Crystal	Space group	System	Functional	Remark	ΔEf [eV]
Al3Pt	#63	point defect Vac_Pt^{0}, 32-atom cell, Al-rich	LAK	doubtful: it includes the strain energy of another functional's geometry	1.38